With r²SCAN+U, we obtain for As2Cd2CuO8 (space group P-1) a calculated direct gap Eg^dir of 2.49 eV. Calculations on Ga2Sc3Y (space group Immm) with r2SCAN meta-GGA yield a ρλ product along the least favorable axis of 166 ×10⁻¹⁶ Ω m² and a transport spin polarisation of 30 %.